{"compound": "MgYAl4", "space_group": "P-3m1", "system": "(10-10) surface, 4.8 Å thick film", "method": "GAM", "remark": "doubtful: it includes the strain energy of another functional's geometry", "surface energy [J/m²]": 1.50}
{"compound": "Fe4Co3PtNi2", "space_group": "P4mm", "system": "(110) surface, 4.0 Å thick film", "method": "DFT-r2SCAN", "surface energy [J/m²]": 2.19}
{"compound": "WMo2Ru3", "space_group": "P-6m2", "system": "(11-20) surface, 6.9 Å film", "method": "GAM", "remark": "doubtful: it includes the strain energy of another functional's geometry", "surface energy [J/m²]": 3.17}
{"compound": "ZrTi3N2", "space_group": "Amm2", "system": "(010) surface, 6.9 Å film", "method": "r²SCAN+SOC", "surface energy [J/m²]": 2.25}
{"compound": "HfZrO", "space_group": "P3m1", "system": "(11-20) surface, 8.1 Å film", "method": "DFT-HSE06", "remark": "doubtful: it includes the strain energy of another functional's geometry", "surface energy [J/m²]": 2.03}
{"compound": "CaIr4Si2", "space_group": "P4_2/mnm", "system": "(001) surface, 9.6 Å thick film", "method": "WC", "remark": "doubtful: it includes the strain energy of another functional's geometry", "surface energy [J/m²]": 2.31}
{"compound": "Y3Ge2", "space_group": "P4/mbm", "system": "(101) surface, 7.3 Å film", "method": "AM05", "remark": "doubtful: it includes the strain energy of another functional's geometry", "surface energy [J/m²]": 1.55}
{"compound": "Al2GeS", "space_group": "I-42d", "system": "(110) surface, 3.9 Å thick film", "method": "DFT-r2SCAN", "surface energy [J/m²]": 0.59}
{"compound": "ScAgCuIn", "space_group": "F-43m", "system": "(110) surface, 9.2 Å film", "method": "DFT-PBEsol", "surface energy [J/m²]": 1.35}
{"compound": "InGa2AlP4", "space_group": "P3m1", "system": "(11-20) surface, 3.9 Å film", "method": "DFT-r2SCAN", "surface energy [J/m²]": 0.63}
{"compound": "NaCl-type SrS", "system": "(110) surface, 6.3 Å thick film", "method": "HISS", "remark": "doubtful: it includes the strain energy of another functional's geometry", "surface energy [J/m²]": 0.98}
{"compound": "V7Rh", "space_group": "I4/mmm", "system": "(100) surface, 10.4 Å film", "method": "r²SCAN+SOC", "remark": "doubtful: it includes the strain energy of another functional's geometry", "surface energy [J/m²]": 2.81}